Within r2SCAN+rVV10, Sr₄BiNTe (I4mm) (absolute temperature 300 K) is found to have a lattice thermal conductivity κL of 2.0 W m-1 K-1, a κ_lat without phonon-isotope scattering of 2.0 W m-1 K-1, a lattice contribution to the thermal conductivity with 100 nm grains of 1.4 W m-1 K-1, a lattice thermal diffusivity of 1.5 mm²/s, a ρc_v of 1.26 MJ/(m³ K) and a heat-capacity-weighted anharmonic phonon linewidth as a percentage of frequency of 2.1.
ZnFe(PO4)2 (P21/m) (at 600 K) was studied in r2SCAN+U (remark: metallic, and in good metals electrons carry most of the heat; the lattice part leaves out scattering by electrons, so may be too high), where its lattice thermal conductivity κL equals 1.7 W m-1 K-1, its κ_lat without phonon-isotope scattering equals 1.7 W m-1 K-1, its lattice contribution to the thermal conductivity with 100 nm grains equals 1.5 W m-1 K-1, its lattice thermal diffusivity equals 0.53 mm²/s, its ρc_v equals 3.20 MJ/(m³ K) and its heat-capacity-weighted anharmonic phonon linewidth as a percentage of frequency equals 6.1.
ZrGa2-type TiAl₂ (absolute temperature 600 K) was studied in r²SCAN (remark: metallic, and in good metals electrons carry most of the heat; by r2SCAN, their part is 45 W/(m K) at 300 K; the lattice part leaves out scattering by electrons, so may be too high), where its κL,a equals 13 W m-1 K-1, its κL,b equals 11 W m-1 K-1 and its κ_lat (c axis) equals 13 W m-1 K-1.
Ni-diopside (CaNiSi₂O₆) (absolute temperature 300 K) was studied in r2SCAN+U, where its lattice thermal conductivity κL equals 7.8 W m-1 K-1, its κ_lat without phonon-isotope scattering equals 7.8 W m-1 K-1, its lattice contribution to the thermal conductivity with 100 nm grains equals 5.6 W m-1 K-1, its lattice thermal diffusivity equals 3.0 mm²/s, its ρc_v equals 2.55 MJ/(m³ K) and its heat-capacity-weighted anharmonic phonon linewidth as a percentage of frequency equals 1.3.
zinc molybdate (P2₁/c) (absolute temperature 300 K) was studied in r²SCAN, where its lattice thermal conductivity κL equals 1.7 W m-1 K-1, its κ_lat without phonon-isotope scattering equals 1.7 W m-1 K-1, its lattice contribution to the thermal conductivity with 100 nm grains equals 1.5 W m-1 K-1, its lattice thermal diffusivity equals 0.76 mm²/s, its ρc_v equals 2.24 MJ/(m³ K) and its heat-capacity-weighted anharmonic phonon linewidth as a percentage of frequency equals 4.6.
RhF4 (Fdd2) (at 600 K) was studied in r²SCAN, where its lattice thermal conductivity κL equals 2.4 W m-1 K-1, its κ_lat without phonon-isotope scattering equals 2.4 W m-1 K-1, its lattice contribution to the thermal conductivity with 100 nm grains equals 1.9 W m-1 K-1, its lattice thermal diffusivity equals 0.77 mm²/s, its ρc_v equals 3.09 MJ/(m³ K) and its heat-capacity-weighted anharmonic phonon linewidth as a percentage of frequency equals 5.2.
Within r²SCAN, Ti₃O (titanium oxide) (P312) (absolute temperature 300 K) (remark: metallic, and in good metals electrons carry most of the heat; the lattice part leaves out scattering by electrons, so may be too high) is found to have a κL,a of 14 W m-1 K-1, a κL,b of 14 W m-1 K-1 and a κ_lat (c axis) of 17 W m-1 K-1. In experiments on Ti3O (phase not stated), the thermal conductivity is 2.92 W/(m K) (300 to 1100 K).
Within r2SCAN+rVV10, AcPaS₄ (actinium protactinium sulfide) (P4/mmm) (absolute temperature 300 K) is found to have a κL,a of 5.4 W m-1 K-1, a κL,b of 5.4 W m-1 K-1 and a κ_lat (c axis) of 3.5 W m-1 K-1.